Computed values

1. ordered Hf₀.₅Zr₀.₅SnSe₄, ultrathin sheet: DFT-PBE work function Φ 5.72 eV
2. LiAsSe₂ (Cm, no. 8): DFT (LDA) lattice parameter a 5.388 Å, lattice constant b 5.322 Å, lattice parameter c 5.551 Å, ρ 5.010 g cm⁻³, average nearest-neighbor distance 2.459 Å, interaxial angle β in the conventional cell 92.92 deg
3. Co₃NiAl₄ (R3, no. 146): PET-OMat-S (machine-learned potential) ΔH_f -0.47 eV/atom
4. Sc2GaN3 (P-3m1), -1.5% biaxial strain in the (0001) plane: hybrid DFT (HSE06) theoretical VBM–CBM gap 1.93 eV